DFT-PBEsol gives cubic Laves phase Ni₂Hf an electronic density of states near the Fermi level (within about 0.4 eV) of 0.745 states/eV per atom.
DFT-PBEsol gives neutral oxygen in an interstitial position in rock-salt ZrC (Fm3̄m) (32-atom cell) an electronic density of states near the Fermi level (within about 0.4 eV) of 0.162 states/eV per atom.
DFT-r2SCAN gives Hf2Ti2VN5 (Imm2) an electronic density of states near the Fermi level (within about 0.4 eV) of 0.417 states/eV per atom and a spin polarisation of the electronic states near the Fermi level of 10.05 %.
r2SCAN+D3(BJ) predicts that WNbS₂Se₂ (Pm) has an electronic density of states near the Fermi level (within about 0.4 eV) of 0.433 states/eV per atom.
DFT-PBEsol predicts that Nb substituting for W in Ta2W2CN3 (Cmm2) (1 in 8) (remark: doubtful) has an electronic density of states near the Fermi level (within about 0.4 eV) of 0.190 states/eV per atom.
DFT-PBE gives ordered Ta₀.₂₅Nb₀.₇₅C (Pm3̄m) an electronic density of states near the Fermi level (within about 0.4 eV) of 0.358 states/eV per atom, a highest zone-center phonon frequency of the computed cell of 583.9 cm-1 and an E_mix (ref. TaC and NbC, both Fm3̄m) of -1.350 meV per atom.
GFN1-xTB (tight binding) predicts that a neutral molybdenum self-interstitial in NbMoS₄ (P6̄m2) (24-atom cell) has an electronic density of states near the Fermi level (within about 0.4 eV) of 0.533 states/eV per atom.
DFT-PBEsol gives tetragonal TiH₂ (under +1.6% of biaxial strain in the (001) plane) (remark: doubtful: the average over energy may be far from the value at the Fermi level itself, and can even change the other way) an electronic density of states near the Fermi level (within about 0.4 eV) of 0.348 states/eV per atom.
DFT (LDA) predicts that Al₄YLa (F4̄3m) has an electronic density of states near the Fermi level (within about 0.4 eV) of 0.576 states/eV per atom.
DFT-PBEsol predicts that Ga₇ZnPt₄Li₄ (Immm) (close pair) (remark: doubtful) has an electronic density of states near the Fermi level (within about 0.4 eV) of 0.247 states/eV per atom and an energy change ΔE on forming the pair from isolated defects of 0.023 eV.
DFT (LDA) gives CdI2-type PtSe₂ (under -1.5% of biaxial strain in the (0001) plane) an electronic density of states near the Fermi level (within about 0.4 eV) of 0.272 states/eV per atom.
DFT-r2SCAN gives Ca2SnGe (Amm2) an electronic density of states near the Fermi level (within about 0.4 eV) of 0.405 states/eV per atom.